DFT results

crystal; method; remark; result
surface reaction CCCHCHO* + O* ⟶ CCCHCO* + OH* on the Ir(100) slab; harmonic transition-state theory on optB88-vdW//rev-vdW-DF2; the same calculation in rev-vdW-DF2 missed its lab check on barriers; "log10 of the site-normalized forward rate constant in s⁻¹ at unit coverages, 200 °C -0.7; log10 of the site-normalized forward rate constant in s⁻¹ at unit coverages, 300 °C 1.7; log10 of the site-normalized forward rate constant in s⁻¹ at unit coverages, 400 °C 3.4; log10 of the backward rate constant in site⁻¹ s⁻¹ at 300 °C and unit coverages -1.3"
CH₃CH* → CH₃* + CH* on Rh(100); harmonic transition-state theory on optB88-vdW//rev-vdW-DF2; the same calculation in rev-vdW-DF2 missed its lab check on barriers; "log10(k1/s⁻¹), forward step, T = 200 °C 3.0; log10(k1/s⁻¹), forward step, T = 300 °C 4.8; log10(k1/s⁻¹), forward step, T = 400 °C 6.0; log10 of the backward rate constant in site⁻¹ s⁻¹ at 300 °C and unit coverages 0.5"